Q: What does DFT-r2SCAN give for MoPd6Sn in P4/mmm, #123?
A: The maximum ρλ over the transport axes is 18.6 ×10⁻¹⁶ Ω m² and the spin polarization of the current is 41 %.

Task: estimate the DFT-r2SCAN result for MnPt3 in I4/mmm.
Answer: lightness in the CIE L*a*b* color space 84, a* -2, colour coordinate b* -1 and chroma in the CIE L*a*b* colour space 2

Task: estimate the DFT-r2SCAN result for CuZn3Ga in Cmcm, #63.
Answer: shear modulus of elasticity 45.0 GPa, E 116 GPa, Poisson ratio 0.29, crystallographic density Dx 7.64 g cm⁻³, bulk modulus B 86.7 GPa and universal elastic anisotropy index 1.0

Q: What does DFT-r2SCAN give for TiTa5Pt2 in P-4m2, #115?
A: The shear modulus of elasticity is 115 GPa, the E is 295 GPa, the Poisson ratio is 0.29, the crystallographic density Dx is 16.4 g cm⁻³, the bulk modulus B is 232 GPa and the universal elastic anisotropy index is 0.45.